When Ga2O3 [R-3c] (corundum-type structure, in tension along [10-10], other stresses relaxed) is calculated with DFT (r2SCAN), the distance between the Ga-O neighbours that the load stretches most (at 0% tensile strain) is 2.076 Å, the distance between the Ga-O neighbours that the load stretches most (at 1% tensile strain) is 2.093 Å, the distance between the Ga-O neighbours that the load stretches most (at 2.5% tensile strain) is 2.120 Å, the distance between the Ga-O neighbours that the load stretches most (at 5% tensile strain) is 2.179 Å, the distance between the Ga-O neighbours that the load stretches most (at 7.5% tensile strain) is 2.262 Å and the distance between the Ga-O neighbours that the load stretches most (at 8.8% tensile strain) is 2.322 Å.